- magnesium lanthanum germanide Mg3La4Ge (space group P4/mmm), lead incorporated on the magnesium sublattice (Pb_Mg) (14-fold site), 1 out of 12: HSE12 D(E) averaged from about 0.4 eV below to about 0.4 eV above EF 0.647 states/eV per atom
- hafnium tin sulfide HfSnS4 (space group P-3m1), neutral missing hafnium atom (v_Hf), 36-atom host supercell, chemical potentials taken from the elemental phases: MACE-MPA-0+D3(BJ) (machine-learned potential) defect formation energy 6.79 eV